Calculated properties

crystal  symmetry  case  method  mean NN distance [Å]  extent of the slab's atomic coordinates along the surface normal [Å]  shortest interatomic distance [Å]
NiRhMo2 (100) surface  #139  5.6 Å slab  r²SCAN  2.591  3.628  2.552
SnGa2AuSr (010) surface  #44  9.3 Å slab  r²SCAN  2.762  7.351  2.511
NiCo5 (10-10) surface  #189  11.1 Å slab  r²SCAN  2.400  9.732  2.370
Zn3Cu2Ni (110) surface  #123  7.5 Å slab  r²SCAN  2.489  5.764  2.406
Al5AgNi4 (110) surface  #123  6.1 Å slab  r²SCAN  2.466  4.301  2.355
Cs2BeO2  C2/m  (010) surface, 5.9 Å film  HSE  2.013  3.406  1.505
Rh2Cr (101) surface  #139  12.9 Å slab  r²SCAN  2.480  11.96  2.438
Y2Mg4Ca3 (0001) surface  #164  10.2 Å slab  r²SCAN  3.296  8.905  3.257
WGaInO6 (100) surface  #113  7.0 Å slab  HSE  1.857  6.996  1.776
NaO (11-20) surface  #194  7.4 Å slab  HSE  1.885  5.985  1.500
Ga3ZnY (100) surface  #107  8.3 Å slab  r²SCAN  2.639  6.747  2.431
Ga3Nb4Ta (101) surface  #140  4.5 Å slab  r²SCAN  2.634  2.772  2.503
AlCo2Si (110) surface  #225  7.9 Å slab  GGA-PBEsol  2.351  6.372  2.310
GaSrSi (11-20) surface  #187  4.2 Å slab  r²SCAN  2.675  2.231  2.357
CuRh5Y6 (010) surface  #65  7.2 Å slab  r²SCAN  2.881  4.994  2.803
NbWB  Cmcm  (100) surface, 8.1 Å film  r²SCAN  2.226  6.404  1.793